Computed values

CuAgCo2 [#139], (100) slab, slab thickness = 7.1 Å; HISS; calculated band-gap energy: 0.00 eV
As2OSeS [C2/m]; SOGGA; calculated band-gap energy: 1.02 eV